When a surface W atom (bonded to H and 10 W, and to 2 C of the adsorbate; 0.1 Å above the adsorbate-free surface's top heavy atom) beside the adsorbed product of the step Et* → CH2=CH2* + H* (earlier: Et is adsorbed alone) on bare W(110) surface (coverage 0.88 per nm²) is calculated with r2SCAN+rVV10 (remark: the product may have lower forms), the W–H bond length is 2.04 Å, the shortest W-W bond distance is 2.71 Å, the longest W–W bond length is 3.18 Å, the smallest r(W–C) to the adsorbed species is 2.17 Å and the largest W(surface)–C(adsorbate) bond distance is 2.43 Å.